{"compound": "SnPtS4", "space_group": "C2/m", "system": "-1.5% uniaxial strain along [001]", "method": "PBE+D3(BJ)", "E(ε) − E(0) [meV atom⁻¹]": 1.996, "uniaxial stress (+ tensile, − compressive) [GPa]": -2.007}
{"compound": "MgCdTe2", "space_group": "I-42d", "system": "+2% axial strain in the [001] direction", "method": "PBE0", "remark": "doubtful: it includes the strain energy of another functional's geometry", "E(ε) − E(0) [meV atom⁻¹]": 0.567}
{"compound": "SiGe", "space_group": "C2/m", "system": "-1.5% biaxial strain parallel to (100)", "method": "Tersoff (force field)", "E(ε) − E(0) [meV atom⁻¹]": 5.861, "average in-plane stress (tensile positive) [GPa]": -3.006}
{"compound": "Hf5CN4", "space_group": "R-3m", "system": "+1.5% biaxial strain parallel to (0001)", "method": "MACE-MPA-0 (machine-learned potential)", "E(ε) − E(0) [meV atom⁻¹]": 7.959, "average in-plane stress (tensile positive) [GPa]": 7.082}
{"compound": "Ba2TiVS6", "space_group": "P-3m1", "system": "ε_biax = +1.5% in the (11-20) plane, all other strains zero", "method": "DFT (LDA)", "E(ε) − E(0) [meV atom⁻¹]": 4.198, "average in-plane stress (tensile positive) [GPa]": 2.155}
{"compound": "GeSi7", "space_group": "R3", "system": "+2.4% biaxial strain parallel to (0001)", "method": "Tersoff (force field)", "E(ε) − E(0) [meV atom⁻¹]": 10.31, "average in-plane stress (tensile positive) [GPa]": 3.630}
{"compound": "Nb3WMo3", "space_group": "R3m", "system": "ε_biax = +3% in the (0001) plane, all other strains zero", "method": "PET-OMAD-S (machine-learned potential)", "E(ε) − E(0) [meV atom⁻¹]": 40.00, "average in-plane stress (tensile positive) [GPa]": 12.00}
{"compound": "SnGe3", "space_group": "P-6m2", "system": "+1% biaxial strain parallel to (0001)", "method": "DFT-r2SCAN", "E(ε) − E(0) [meV atom⁻¹]": 1.878, "average in-plane stress (tensile positive) [GPa]": 1.367}
{"compound": "Al4TeSe2S", "space_group": "P3m1", "system": "+1.5% biaxial strain parallel to (0001)", "method": "PBE+D3(BJ)", "E(ε) − E(0) [meV atom⁻¹]": 3.603, "average in-plane stress (tensile positive) [GPa]": 1.536}
{"compound": "Cu4In3AlO8", "space_group": "P2/m", "system": "-1% uniaxial strain along [001]", "method": "PET-OMAD-S (machine-learned potential)", "E(ε) − E(0) [meV atom⁻¹]": 0.898, "uniaxial stress (+ tensile, − compressive) [GPa]": -2.279}
{"compound": "La2LuAlO6", "space_group": "C2/m", "system": "-3.6% uniaxial strain along [010]", "method": "PET-OMat-S (machine-learned potential)", "E(ε) − E(0) [meV atom⁻¹]": 11.41, "uniaxial stress (+ tensile, − compressive) [GPa]": -7.944}
{"compound": "InAlAsSb", "space_group": "Pmm2", "system": "+0.5% biaxial strain parallel to (001)", "method": "DFT-PBE", "E(ε) − E(0) [meV atom⁻¹]": 0.252, "average in-plane stress (tensile positive) [GPa]": 0.370}